DFT results

At the ωB97M-V//r²SCAN+rVV10 level, HCOOH on the Si(100)-(2×1):H surface, one H on every dimer atom (coverage 0.85 per nm², intact) (remark: not checked against measurements; at best metastable, as a reacted form is lower in r2SCAN+rVV10) shows an E$_{ads}$ (negative for stable adsorption) of -0.36 eV.
At the HSE06-D3//r²SCAN+rVV10 level, α-cristobalite SiO$_{2}$(101) with 4.9 Si-CH$_{3}$ per nm² and adsorbed N$_{2}$H$_{4}$ (coverage 0.61 per nm², intact) (remark: not checked against measurements) shows an E$_{ads}$ (negative for stable adsorption) of -0.36 eV.
At the vdW-DF2 level, 1,5-cyclooctadiene adsorbed on bare Cu(111) (coverage 1.14 per nm², intact) (remark: the same calculation in r2SCAN+rVV10 missed its lab check) shows an E$_{ads}$ (negative for stable adsorption) of -0.56 eV.
At the rev-vdW-DF2 level, IrF$_{6}$ on Ir(111) with 5.8 preadsorbed CH$_{3}$ per nm² (1.03 nm² cell) (remark: this method missed its lab check on clean surfaces) shows an adsorption energy (negative values indicate binding) of -2.62 eV and a change in adsorption energy relative to the clean surface (positive = weaker binding) of -0.28 eV.